Computed values

With r2SCAN+rVV10, we obtain for the (101̄) facet of tantalum triselenide (space group P2₁/m, no. 11) an electron work function of 5.21 eV.

With DFT (r2SCAN), we obtain for the (210) facet of titanium monoboride (space group Pnma, no. 62) an electron work function of 4.21 eV.

With DFT (r2SCAN), we obtain for the (112̄0) facet of SrZn₅ (space group P6/mmm, no. 191) an electron work function of 3.67 eV.

Calculations on the (130) surface of Y3Ni2RhSb3 (space group Imm2) (no spin) with DFT (r2SCAN) yield an electron work function of 3.78 eV.

With DFT (r2SCAN), we obtain for the (101) facet of SrRu₂O₄ (space group P2₁/m, no. 11) an electron work function of 3.92 eV.

With DFT (r2SCAN), we obtain for the (11-20) surface of PtPb (space group P63/mmc) an electron work function of 4.32 eV.

Calculations on the (011) surface of PdSn (space group Pnma) with DFT (r2SCAN) yield an electron work function of 4.43 eV.

With DFT (r2SCAN), we obtain for the (110) facet of RaRh₂P₄ (space group I4/mmm, no. 139) an electron work function of 2.60 eV.

With DFT (r2SCAN), we obtain for the (123) facet of Nb₁₀ZnAl₄ (space group I4/m, no. 87) an electron work function of 4.33 eV.

Calculations on the (001) facet of HfGaSb (space group P4/nmm, no. 129) with r2SCAN+rVV10 yield an electron work function of 4.38 eV.

Calculations on the (001) facet of GeNb₂Te₄ (space group P2/m, no. 10) with r2SCAN+rVV10 yield an electron work function of 4.69 eV.

Calculations on the (111) facet of Gd₃In₅ (space group Cmcm, no. 63) with DFT (r2SCAN) yield an electron work function of 3.49 eV.

With DFT (r2SCAN), we obtain for the (101̄1) facet of TiNiRh₂ (space group P6₃/mmc, no. 194) an electron work function of 4.56 eV.

Calculations on the (110) facet of MnAlSi (space group I4mm, no. 107) (no spin) with DFT (r2SCAN) yield an electron work function of 4.30 eV.

Calculations on the (0001) surface of Pt3Te (space group R-3) with r2SCAN+D4 yield an electron work function of 4.10 eV.

With r2SCAN+rVV10, we obtain for the (112) facet of Sr₄PtBO₃N (space group P4/nmm, no. 129) an electron work function of 2.09 eV.